Simulation summary

## layered hexagonal phase of GaN containing lithium at 12.5% and zirconium at 25% of the cation sites, constrained to stay flat, stress-free, one quasi-random Ga30Zr12Li6N48 cell
r2SCAN+rVV10 results
average Bader charge per Ga atom: 1.67 e
average Bader charge per Li atom: 0.88 e
average Bader charge per Zr atom: 2.32 e
average Bader charge per N atom: -1.73 e

## layered hexagonal phase of GaN containing calcium at 16.7% and titanium at 16.7% of the cation sites, constrained to stay flat, clamped to the wurtzite phase's (0001) plane at +2% biaxial strain, one quasi-random Ga32Ca8Ti8N48 cell
r2SCAN+rVV10 results
average Bader charge per Ga atom: 1.66 e
average Bader charge per Ca atom: 1.42 e
average Bader charge per Ti atom: 2.04 e
average Bader charge per N atom: -1.68 e

## B1-phase GaN with Dy occupying 4.17% of cation sites, stress-free, one quasi-random Ga46Dy2N48 cell
r2SCAN+rVV10 results
average Bader charge per Ga atom: 1.74 e
average Bader charge per Dy atom: 1.95 e
average Bader charge per N atom: -1.75 e

## monoclinic (P21/c) Hf0.5Zr0.5O2 with Ga on 9.38% of the cation sites and P on 9.38% of the cation sites, stress-free, one quasi-random Hf13Zr13Ga3P3O64 cell
r2SCAN+rVV10 results
average Bader charge per Ga atom: 2.01 e
average Bader charge per Hf atom: 2.72 e
average Bader charge per Zr atom: 2.68 e
average Bader charge per P atom: 3.87 e
average Bader charge per O atom: -1.37 e